Within PBEsol, Ba4Ti3SnO12 in R3m, rhombohedral (remark: doubtful: it includes the strain energy of another functional's geometry) is found to have an energy of mixing from BaTiO3 and BaSnO3 in the R3m structure of -3.916 meV/atom.